r²SCAN run on C₄H₇BrINTe₂ in Cc finished: formation energy = -0.08 eV per atom